Calculated properties

## rhombohedral MgInN in #166
r²SCAN results
formation energy: -0.2 eV/atom

## orthorhombic Zn2ZrO4 in #31
r²SCAN results
formation energy: -2.5 eV/atom

## Ti2V5Al in P4/mmm
r²SCAN results
formation energy: -0.2 eV/atom

## hexagonal TeO3 in #191, NM calculation
r²SCAN results
formation energy: -0.8 eV/atom
expt.: TeO3 (R-3c): formation enthalpy -348 kJ/mol (298 K)